Compound & System & Functional & Remark & Transition-state energy relative to the gas-phase reactant [eV] \\
\hline
reaction Ru(dmpd)2* → Ru(dmpd)* + dmpd* on Ru(0001) precovered with 5.0 H per nm² & 1.59 nm² cell, dmpd: 2,4-dimethylpentadienyl & rev-vdW-DF2 & this method missed its lab check on clean surfaces' barriers; the barrier may be far too high, as the path may not begin at the reactant's lowest pose; the search may have missed a lower arrangement of the layer; any barrier to entering the layer is left out; DFT didn't follow the whole path; the saddle is mainly another motion than the bond's breaking & -0.48 \\